* the gas-phase dissociative electron attachment e⁻ + WMe6 → WMe5 + CH3⁻: CCSD(T)//ωB97X-D3(BJ) (remark: not checked against measurements) minimum energy thermochemically required for the reaction at 0 K 1.52 eV
* gas-phase dissociative ionization e⁻ + TiH(iPr)3 → TiH(iPr)2⁺ + iPr + 2 e⁻: PBE0-D3(BJ)//ωB97X-D3(BJ) (remark: not checked against measurements) minimum energy thermochemically required for the reaction at 0 K 7.78 eV
* gas-phase dissociative electron attachment e⁻ + Se(NEtMe)2 → Se(NEtMe) + NEtMe⁻: ωB97M-V//ωB97X-D3(BJ) (remark: not checked against measurements) minimum energy thermochemically required for the reaction at 0 K 1.18 eV
* the gas-phase dissociative electron attachment e⁻ + S(OH)(OtBu) → S(OtBu)⁻ + OH: ωB97M-V//ωB97X-D3(BJ) (remark: not checked against measurements) minimum energy thermochemically required for the reaction at 0 K 1.52 eV
* gas-phase dissociative ionization e⁻ + Ge(hmds)(OH) → Ge(hmds) + OH⁺ + 2 e⁻, hmds: bis(trimethylsilyl)amido: B2GP-PLYP-D3(BJ)//ωB97X-D3(BJ) (remark: not checked against measurements) minimum energy thermochemically required for the reaction at 0 K 17.30 eV
* gas-phase dissociative ionization e⁻ + ZrF(NMe2)2 → ZrF(NMe2) + NMe2⁺ (rearranged) + 2 e⁻: B2GP-PLYP-D3(BJ)//ωB97X-D3(BJ) (remark: not checked against measurements; a ground state's spin is unsure) minimum energy thermochemically required for the reaction at 0 K 9.90 eV
* gas-phase electron-impact dissociative ionization e + SnF₄(CO) → SnF₃(CO)⁺ + F + 2e: CCSD(T)//ωB97X-D3(BJ) (remark: not checked against measurements) minimum energy thermochemically required for the reaction at 0 K 13.53 eV
* gas-phase dissociative electron attachment e⁻ + Zr(tBu)(OMe)3 → Zr(tBu)(OMe)2⁻ + OCH3: PBE0-D3(BJ)//ωB97X-D3(BJ) (remark: not checked against measurements) minimum energy thermochemically required for the reaction at 0 K 4.70 eV
* the gas-phase dissociative electron attachment e⁻ + SbCl2(OiPr) → SbCl2 + OiPr⁻: B2GP-PLYP-D3(BJ)//ωB97X-D3(BJ) (remark: not checked against measurements) minimum energy thermochemically required for the reaction at 0 K 1.50 eV
* the gas-phase dissociative electron attachment e⁻ + S(NMe2)2 → S(NMe2)⁻ + NMe2: B2GP-PLYP-D3(BJ)//ωB97X-D3(BJ) (remark: not checked against measurements) minimum energy thermochemically required for the reaction at 0 K 0.90 eV
* gas-phase dissociative ionization e⁻ + SbMe2(tBu) → SbMe2 + tBu⁺ + 2 e⁻: PBE0-D3(BJ)//ωB97X-D3(BJ) (remark: not checked against measurements) minimum energy thermochemically required for the reaction at 0 K 8.78 eV
* gas-phase dissociative ionization of SbCl₃(py) forming atomic Cl⁺ and the neutral pyridine adduct SbCl₂(py) plus 2 e⁻, py: pyridine: B2GP-PLYP-D3(BJ)//ωB97X-D3(BJ) (remark: not checked against measurements) minimum energy thermochemically required for the reaction at 0 K 16.32 eV
* gas-phase dissociative electron attachment e⁻ + Pt(CO)3(NMe3) → Pt(CO)2(NMe3)⁻ (as loosely held pieces) + CO: ωB97M-V//ωB97X-D3(BJ) (remark: not checked against measurements) minimum energy thermochemically required for the reaction at 0 K 0.23 eV
* gas-phase dissociative ionization e⁻ + AlMe2(NC4H8) → AlMe2 + NC4H8⁺ (rearranged) + 2 e⁻, ligand: pyrrolidino: B2GP-PLYP-D3(BJ)//ωB97X-D3(BJ) (remark: not checked against measurements) minimum energy thermochemically required for the reaction at 0 K 9.23 eV
* gas-phase dissociative ionization e⁻ + Ru(CO)2(tBu-dad) → Ru(CO)(tBu-dad)⁺ (rearranged) + CO + 2 e⁻, tBu-dad: 1,4-di-tert-butyl-1,4-diazabutadiene: PBE0-D3(BJ)//ωB97X-D3(BJ) (remark: not checked against measurements; a ground state's spin is unsure) minimum energy thermochemically required for the reaction at 0 K 8.02 eV
* the gas-phase dissociative ionization e⁻ + TeMe(NiPr2) → TeMe⁺ + NiPr2 + 2 e⁻: B2GP-PLYP-D3(BJ)//ωB97X-D3(BJ) (remark: not checked against measurements) minimum energy thermochemically required for the reaction at 0 K 10.02 eV